DFT results

Formula; System; Theory; Remark; Result
non-crystalline Hf2Si2O5N2; reaction Hf-O + H2 → Hf-H + H-O of one molecule with one Hf-O bond, attack on Hf (linked to 5 O, 2 N) with O leaving (linked to 1 Si, 2 Hf, at 87° and 108° to the breaking bond), for one representative linkage of 2.33 Å; r2SCAN+rVV10; "a learned potential made the glass; the attacked bond doesn't fully break"; zero-point correction to the transition-state energy (relative to the free gas and the empty glass) 0.14 eV
non-crystalline GeO2; reaction Ge-O + NH3 → Ge-NH2 + H-O of one molecule with one Ge-O bond, representative site, bond 1.76 Å, attacked Ge O-coordinated at 1.76, 1.76, 1.76 and 1.77 Å, leaving O 2×Ge at 126° to the bond; r2SCAN+rVV10; "a learned potential made the glass; the highest of 2 saddles; includes a lasting rearrangement of the glass; a higher saddle may lie on the way"; zero-point correction to the transition-state energy (relative to the free gas and the empty glass) 0.02 eV
monoclinic ZrO2(-111) surface, hydroxylated to 2.3 terminal OH nm⁻² and 2.3 bridging OH nm⁻², with 2.3 H2O nm⁻²; reaction O-H* + InMe3 → O-InMe2* + CH4 (first ligand exchange), 1.33 nm² supercell; r2SCAN+rVV10; -; "zero-point correction to the transition-state energy (relative to the separated reactants) -0.06 eV; zero-point correction to the reaction energy (from the separated reactants to the separated products) 0.02 eV"
α-cristobalite SiO2(101) with 4.9 single Si-OH groups per nm²; "reaction O-Co(C5H5)* + MeOH → O-Co(OMe)* + CpH (co-reactant's ligand exchange; following O-H* + CoCp2 → O-Co(C5H5)* + CpH; the grafted Co is bonded to one O and one OH of the surface), 1.63 nm² supercell"; r2SCAN+rVV10; "the reference surface isn't in its lowest form; the reference surface relaxed to a lower form"; "zero-point correction to the transition-state energy (relative to the separated reactants) -0.07 eV; zero-point correction to the reaction energy (from the separated reactants to the separated products) -0.01 eV"